Calculations on a (001) slab of Ta<sub>6</sub>W<sub>5</sub>Ru (Immm) (20.3 Å slab) with MACE-MPA-0 (machine-learned potential) yield a γ<sub>surf</sub> of 2.99 J m-2. With optB88-vdW, we obtain for an iron dopant on a copper site (FeCu) (site 2 of 2) in CaMg<sub>6</sub>Cu<sub>6</sub> (C2/m) (sublattice concentration 1/12) (remark: doubtful: it includes the strain energy of another functional's geometry) a substitution energy E<sub>sub</sub> of 0.87 eV.